Computed values

Crystal & Symmetry & Case & Method & Remark & Result \\
\hline
In-Ga-Zn oxide (amorphous, 5:1:6 metal atomic ratio) & - & Zn atom (bonded to 5 O; 3.65 Å from the defect) at an O vacancy with one H 2.0 Å away (charge -1; as H on metal; the missing O was bonded to 1 In, 1 Ga and 1 Zn; the metals nearest to the vacant site are Zn at 1.6 Å, Ga at 1.7 Å, In at 2.3 Å, Zn at 3.4 Å and In at 3.4 Å) & r2SCAN & not checked against measurements; a learned potential made the glass; it may ionize in a larger cell; metals trap two of the electrons, and in HSE06 such forms are almost never as stable as charge +1; without the cell's charged background, about 0.2 eV higher per unit of positive charge; with the core hole its sign may differ & initial-state Zn 1s binding-energy shift (relative to its element's mean in the defect-free film) -0.04 eV; initial-state Zn 1s binding-energy shift (relative to the same atom without the defect) 0.01 eV \\
gas-phase dissociation Pt(NH2)(acac)⁻ → Pt(NH2)⁻ + acac & - & acac: acetylacetonato & ωB97M-V//ωB97X-D3(BJ) & not checked against measurements & dissociation energy at 0 K 3.26 eV \\
gas-phase ligand exchange RuOF$_{4}$ + CH$_{3}$CH(CH$_{3}$)OH → RuO(CH$_{3}$CH(CH$_{3}$)O)F$_{3}$ + HF & - & - & transition-state theory with Eckart tunneling on ωB97M-V//ωB97X-D3(BJ) & this method missed its lab check on rates; overstated, as the saddle lies below the reactants & log10 of the rate constant in cm³ molecule⁻¹ s⁻¹ (100 °C, high-pressure limit) -13.7; log10 of the rate constant in cm³ molecule⁻¹ s⁻¹ (200 °C, high-pressure limit) -14.0; log10 of the rate constant in cm³ molecule⁻¹ s⁻¹ (300 °C, high-pressure limit) -14.2; log10 of the rate constant in cm³ molecule⁻¹ s⁻¹ (400 °C, high-pressure limit) -14.3 \\
3C-SiC & F-43m & vacancy-nitrogen pair (Vac$_\text{Si}$–N$_\text{C}$), 3C polytype, charge -1, spin 1, about C3v symmetry, nucleus: Si with 4 C at 1.83 to 1.91 Å, 1.83 Å from the atom with the most spin, mean of 6 alike & DD-PBE0 on HSE06 geometries & - & net spin on the atom (in its Voronoi cell) 0.011 electrons \\
hydroxylated α-Al$_{2}$O$_{3}$(0001) (15.3 bridging OH/nm²) & - & ordered monolayer of the aminosilane C15H33NSi (O-H* + R-SiMe2(NMe2) → O-SiMe2R* + HNMe2, R = undec-10-enyl), 3.41 molecules per nm², 2 per cell & rev-vdW-DF2 & this kind of calculation missed its lab check; such tilts were far too large & mean tilt of the tails from the surface normal 46.5 degrees \\
dissociation of adsorbed CH$_{3}$CH$_{2}$I into adsorbed CH$_{2}$CH$_{2}$I and H on Rh(111) with 1.9 preadsorbed Cp ligands per nm² & - & 1.57 nm² cell & RPBE//rev-vdW-DF2 & only an estimate, as no saddle converged; the clean surface's cell may differ in width; further bonds break past the saddle & energy of the transition state less that on the clean surface, both relative to the gas 1.28 eV \\
Si2Cl6 adsorbed on Si-terminated Mo3Si(110) precovered with 3.0 N(CH3)2 per nm² & - & 1.35 nm² cell & rev-vdW-DF2 & this method missed its lab check on clean surfaces; it binds differently on the clean surface & change in adsorption energy from the clean surface (positive if weaker) 0.20 eV \\
wurtzite GaN & - & manganese-boron pair (Mn$_\text{Ga}$–B$_\text{Ga}$), in its lowest form at each charge & HSE06 & not checked against measurements & change in formation energy at a hydrostatic volume change of -1.5% (charge -1, Fermi level at the valence band top) -176 meV; change in formation energy at a hydrostatic volume change of +1.5% (charge -1, Fermi level at the valence band top) 165 meV; change in formation energy at -2% biaxial strain in the (001) plane (charge -1, Fermi level at the valence band top) -428 meV; change in formation energy at +2% biaxial strain in the (001) plane (charge -1, Fermi level at the valence band top) 204 meV; change in formation energy at -1% strain under uniaxial stress along [100] in the most favourable orientation (charge -1, Fermi level at the valence band top) -119 meV; change in formation energy at +1% strain under uniaxial stress along [100] in the most favourable orientation (charge -1, Fermi level at the valence band top) 5 meV \\
Si0.5Ge0.5(100)-(2×1), with one Cl on each dimer atom & - & etch step (*Si)2SiCl2 + HCl(g) → (*Si)SiCl3 + *SiH (HCl breaking the Si-Si back bond; once the site has reacted with 1 HCl), at the Si that starts bonded to Cl at 2.06, Cl at 2.07, Si at 2.36 and Si at 2.38 Å, whose 2.38 Å bond breaks, 1.22 nm² cell & HSE06-D3(BJ)//r²SCAN+rVV10 & not checked against measurements; includes the strain of a crowded layer; one random arrangement of the alloy; other bonds change too & reaction energy (from the separated reactants to the product) 0.89 eV \\
reaction Ru(chd)(CO)3* + O* → Ru(cyclo[CH2CHCHCHCHCH])(CO)3* + OH* on Ru(10-11) & - & chd: 1,3-cyclohexadiene & r²SCAN+rVV10//rev-vdW-DF2 & this method puts whole depositions too far uphill; an adsorbate's ring lies on the surface, and has nearly left its metal & reaction energy (each species adsorbed separately) -0.30 eV \\
gas-phase abstraction Cu(P(CH3)3)(acac) + H → Cu(P(CH2)(CH3)2)(acac) + H2 & - & acac: acetylacetonate & transition-state theory with Eckart tunneling on r²SCAN-D4//ωB97X-D3(BJ) & not checked against measurements & log10 of the rate constant in cm³ molecule⁻¹ s⁻¹ (100 °C, high-pressure limit) -10.8; log10 of the rate constant in cm³ molecule⁻¹ s⁻¹ (200 °C, high-pressure limit) -10.7; log10 of the rate constant in cm³ molecule⁻¹ s⁻¹ (300 °C, high-pressure limit) -10.6; log10 of the rate constant in cm³ molecule⁻¹ s⁻¹ (400 °C, high-pressure limit) -10.6 \\
monoclinic ZrO$_{2}$ & P2$_{1}$/c & vacancy-lanthanum pair (Vac$_\text{O}$–La$_\text{Zr}$), charge -2, spin 1/2, on the O site with 3 Zr at a mean 2.09 Å, about C1 symmetry, nucleus: O with 4 Zr at 2.15 to 2.25 Å, 2.2 Å from the atom with the most spin & PBEsol on HSE06 geometries & - & isotropic ¹⁷O hyperfine coupling a 0.92 MHz; axial ¹⁷O hyperfine coupling b (A∥ = a + 2b) -3.78 MHz; quadrupole coupling eQVzz/h of ¹⁷O 0.24 MHz; net spin on the atom (in its Voronoi cell) 0.046 electrons \\
beta-Ga$_{2}$O$_{3}$ & - & titanium-indium pair (Ti$_\text{Ga}$–In$_\text{Ga}$), charge +1, on the Ga site with 6 O at 1.94 to 2.07 Å, atom: O with 1 Ga at 1.87 Å, 1 Ti at 1.87 Å and 1 In at 2.16 Å, 1.9 Å from the defect & r²SCAN ΔSCF & such values missed their lab check & core-level O 1s binding-energy shift (relative to the same site in the perfect crystal) 0.64 eV; core-level O 1s binding-energy shift (relative to the mean over O's sites in the perfect crystal) 0.42 eV; initial-state part of the O 1s shift (relative to the same site in the perfect crystal) 0.95 eV; final-state (screening) part of the O 1s shift (relative to the same site in the perfect crystal) -0.31 eV \\
the aqueous cleavage of the Si-Si bond of SiH2(SiH3)-SiH3 (a cluster model of silicon) by OH⁻ & - & 2 further explicit waters, etchant at 1 mol/L, associative path & LC-ωPBE-D3(BJ)/SMD//B3LYP-D4 & this method missed its lab check & Gibbs energy of the product complex relative to the separated reactants (25 °C) -62.8 kJ/mol \\
MFM capacitor of tetragonal (P4mm) BaTiO$_{3}$ (001) with its VN(001) top and bottom electrodes shorted & - & 16 cation planes thick, ending in TiO2 below and BaO above, rock-salt VN strained to fit the film, abrupt single-domain model, polarized away from the top interface, planes counted from the interface that the polarization points away from & r²SCAN+rVV10 & not checked against measurements & out-of-plane polar cation-anion offset in cation plane 13 0.10 Å; out-of-plane polar cation-anion offset in cation plane 14 0.10 Å; out-of-plane polar cation-anion offset in cation plane 15 0.08 Å; out-of-plane polar cation-anion offset in cation plane 16 0.05 Å \\
β-Si$_{3}$N$_{4}$(0001) with 6.0 NH$_{2}$/nm² and 6.0 NH/nm² & - & band of the antisymmetric N-H stretch of NH2 bonded to Si (one mode per cell) at the reacting site before the step N-H* + N-HfCl3* → (N)2HfCl2* + HCl (earlier: HfCl4 binds at N-H and loses Cl as HCl), 1.5 nm² cell & PBEsol & - & mean length of the stretching bonds 1.019 Å \\
the aqueous cleavage of the Hf-O bond of HfF3-OHf(OH)3 (a cluster model of HfO2) by HF with H3O⁺ & - & 3 further explicit waters, etchant at 1 mol/L, its parts already together, an alternative to the lowest path found, a path on which the metal first binds the new group & PBE0-D3(BJ)/SMD//B3LYP-D4 & this method missed its lab check; a structure keeps a stray imaginary mode; the metal has fewer neighbors than in many solids, so may react far more easily than its film; the metal may hold too few waters; ωB97M-V's barriers on metals are below measured ones; forms with a further bridge, which can be much lower, were left out & Gibbs energy barrier at 25 °C (largest rise from the reactants or any minimum reached first) 55.5 kJ/mol \\
wurtzite AlN & P63mc & C on N's site next to Ca on Al's site, charge -1, spin 1/2, about C3v symmetry, nucleus: N with 4 Al at 1.87 to 1.90 Å, 2.86 Å from the atom with the most spin, mean of 3 alike & DD-PBE0 on HSE06 geometries & - & isotropic ¹⁴N hyperfine coupling a 8.49 MHz; axial ¹⁴N hyperfine coupling b (A∥ = a + 2b) 2.35 MHz; quadrupole coupling eQVzz/h of ¹⁴N 0.22 MHz; net spin on the atom (in its Voronoi cell) 0.043 electrons \\
AuAl2 & Fm-3m & free-standing 1.7 nm thick (110) film, 8 atomic layers, 300 K, current along [1-10] & PBEsol + non-self-consistent spin-orbit coupling on rescaled r²SCAN geometries & not checked against measurements & ballistic conductance per width (Fermi level shifted by -0.2 eV) 13.5 G₀/nm; ballistic conductance per width (Fermi level shifted by -0.1 eV) 13.9 G₀/nm; ballistic conductance per width (Fermi level shifted by +0.1 eV) 13.0 G₀/nm; ballistic conductance per width (Fermi level shifted by +0.2 eV) 12.3 G₀/nm \\
Si(100)-(2×1), with one F on each dimer atom & - & intact adsorbed AlCl3, coverage 0.85 per nm² & r²SCAN on r²SCAN+rVV10 geometries & at best metastable, as a reacted form is lower & shift of the vacuum level by the adsorbate (relative to the adsorbate-free surface) 0.16 eV \\
Ge(100)-(2×1) surface with every surface dimer terminated by one Br per atom & - & etch step (*Ge)GeBr3 + F(g) → *Ge• + GeBr3F(g) (F• breaking the last Ge-Ge back bond; once the site has reacted with 2 Br2), 1.28 nm² cell & HSE06-D3(BJ)//r²SCAN+rVV10 with a ωB97M-V cluster correction & not checked against measurements; includes the strain of a crowded layer & adsorption energy before reaction (negative if bound) -0.66 eV \\
In-Ga-Zn oxide (amorphous, 3:2:1 metal atomic ratio) & - & O atom (bonded to 2 In and 1 Ga; 3.09 Å from the defect) at an O vacancy holding two H (charge +2; as one H on metal and a hydroxyl; the missing O was bonded to 2 In and 1 Ga; nearest metals In at 2.0 Å, In at 2.1 Å, Ga at 2.8 Å, Ga at 3.0 Å and Ga at 3.4 Å) & r2SCAN & not checked against measurements; a learned potential made the glass; without the cell's charged background, about 0.2 eV higher per unit of positive charge; with the core hole its sign may differ & initial-state O 1s binding-energy shift (relative to its element's mean in the defect-free film) -0.08 eV; initial-state O 1s binding-energy shift (relative to the same atom without the defect) 0.07 eV \\
GaP & F-43m & recoiling P atom, bonded to 4 Ga, 144-atom cell at 0 K, kicked about 3° off [100], 52° from pointing at a bonded neighbour, on a line that passes 1.8 Å from the Ga atom 4.2 Å ahead, one trajectory after a recoil of 13.1 eV & r²SCAN molecular dynamics & - & number of vacant Ga sites left 0.00; number of vacant P sites left 1; number of atoms left out of place (interstitial, shifted or on another element's site) 3; number of atoms that took a like atom's site 0.00; final distance of the struck atom from its site 4.2 Å \\
BAs (F-43m) with Ge replacing 1.56% of the B atoms (5.7×10²⁰ cm⁻³) & - & periodic array of neutral dopants, at the undoped r2SCAN lattice & r2SCAN & not checked against measurements & change from spin-orbit coupling in the Fermi level's depth in the band (undoped host with as many electrons in rigid bands) -0.001 eV \\
HfZrO$_{4}$ & Pc & tantalum-lanthanum pair (Ta$_\text{Hf}$–La$_\text{Hf}$), an ordered alloy, in its lowest form at each charge & HSE06 & the supercell may bias an open shell's anisotropy; not checked against measurements & change in formation energy at a hydrostatic volume change of -1.5% (charge -1, Fermi level at the valence band top) 268 meV; change in formation energy at a hydrostatic volume change of +1.5% (charge -1, Fermi level at the valence band top) -253 meV; change in formation energy at -2% biaxial strain in the (001) plane (charge -1, Fermi level at the valence band top) 414 meV; change in formation energy at +2% biaxial strain in the (001) plane (charge -1, Fermi level at the valence band top) -397 meV; change in formation energy at -1% strain under uniaxial stress along [100] (charge -1, Fermi level at the valence band top) 31 meV; change in formation energy at +1% strain under uniaxial stress along [100] (charge -1, Fermi level at the valence band top) -33 meV \\
monoclinic HfO$_{2}$ & - & niobium-lutetium pair (Nb$_\text{Hf}$–Lu$_\text{Hf}$), charge -1, spin 1/2, about C1 symmetry, nucleus: Hf with 7 O at 2.01 to 2.27 Å, 3.4 Å from the atom with the most spin & r²SCAN on HSE06 geometries & - & net spin on the atom (in its Voronoi cell) 0.008 electrons \\
amorphous In-Ga-Zn oxide (In:Ga:Zn = 1:4:1) & - & Ga atom (bonded to 4 O; 3.96 Å from the defect) at an O vacancy (charge 0; the missing O was bonded to 3 Ga; nearest metals Ga at 1.5 Å, Ga at 1.6 Å, Ga at 2.6 Å, Ga at 3.5 Å and Zn at 3.5 Å) & LAK on r²SCAN geometries & such values missed their lab check; a learned potential made the glass; the sign means little, as η is near 1 & quadrupole coupling C_Q of ⁷¹Ga -6.8 MHz \\
MoSi$_{2}$ & P6$_{2}$22 & C40 structure, in shear on (0001) along [01-10], other stresses relaxed & r2SCAN & treated as a metal, though r2SCAN gives it a small gap & distance between the Mo-Si neighbours that the load stretches most (at 0% shear strain) 2.567 Å; distance between the Mo-Si neighbours that the load stretches most (at 1.4% shear strain) 2.580 Å; distance between the Mo-Si neighbours that the load stretches most (at 3.5% shear strain) 2.602 Å; distance between the Mo-Si neighbours that the load stretches most (at 7% shear strain) 2.643 Å; distance between the Mo-Si neighbours that the load stretches most (at 10.5% shear strain) 2.688 Å; distance between the Mo-Si neighbours that the load stretches most (at 14% shear strain) 2.740 Å \\
Ta$_{2}$C & P-3m1 & platinum impurity atoms dissolved, rich limits set by the pure elements or spontaneous vacancies, ignoring other compounds & PBEsol on r²SCAN geometries & the same calculation in r2SCAN missed its lab check; this route is in doubt & equilibrium activation energy of diffusion by Ta vacancies, from its most stable site (Ta-rich) 7.47 eV; equilibrium activation energy of diffusion by Ta vacancies, from its most stable site (C-rich) 6.47 eV \\
the reaction AlH(CH3)2* → Al(CH3)2* + H* on Al/Ni-terminated NiAl(110) precovered with 3.2 PF3 per nm² & - & 0.94 nm² cell & harmonic transition-state theory on RPBE//rev-vdW-DF2 & - & log10 of the forward rate constant in s⁻¹ (200 °C) 13.0; log10 of the forward rate constant in s⁻¹ (300 °C) 13.1; log10 of the forward rate constant in s⁻¹ (400 °C) 13.1; log10 of the backward rate constant in s⁻¹ (300 °C, per site at unit coverages) 11.1; log10 of the reaction probability per collision from the gas (300 °C, if the layer doesn't block it) -2.1 \\
O-site F dopant in amorphous InGaZnO (In/Ga/Zn = 2/1/1) & - & at an O site originally bonded to Ga at 1.79 Å, Zn at 1.93 Å, In at 2.08 Å & HSE06 & a learned potential made the glass; not checked against measurements; one site in one model & Fermi level, counted upwards from the conduction band minimum, at which the ion takes two electrons and parts into a neutral O vacancy and a distant ion (charge +1) 0.69 eV \\
an Al dangling bond (backed by three N) with Mg in place of the Al near the interface of Si3N4 on the polar faces of Al0.25Ga0.75N & - & 0.7 Å into the Al0.25Ga0.75N from interface 1, the metal face, (0001), of Al0.25Ga0.75N against Si3N4 & r2SCAN & one site in one model; shallow levels aren't counted & stable charge across the gap of Al0.25Ga0.75N 0.00 e \\